DFT results

According to DD-r²SCAN, a complex of a vacant Si site and C-site Cl in 4H-SiC (space group P63mc) (Si_h–C_k site pair, total magnetization 1 μ_B (q = +2) and 2 μ_B (q = +1)) (remark: the spin is unsure; may be a broken-symmetry spin state) has a (2+/+) CTL above the VBM of 1.07 eV and a (2+/+) CTL below the CBM of 2.44 eV. At the r²SCAN with HSE06 band edges level, a Co interstitial defect in polar orthorhombic ZrO2 (remark: a lower state may be missing; less sure for a partly filled d or f shell; the host's gap may be too narrow) shows a (-/3-) CTL above the VBM of 4.89 eV and a (-/3-) CTL below the CBM of 0.61 eV. According to HSE, Fe on Ga's site next to interstitial N in wurtzite GaN (space group P63mc) (net spin 4 μB at charge 0 and 3 μB at charge -1) has a (0/-) CTL above the VBM of 2.58 eV and a (0/-) CTL below the CBM of 0.64 eV. At the r²SCAN+rVV10 with HSE06 band edges + a hydrogenic model with r²SCAN's band mass level, an Ag interstitial defect in cubic ordered In0.75Al0.25As (space group P-43m) (alloy with ordered site occupancies) (remark: a lower state may be missing; spin-orbit coupling matters here, and is left out; less sure for a partly filled d or f shell) shows a (+/0) CTL above the VBM of 1.03 eV and a (+/0) CTL below the CBM of 0.00 eV.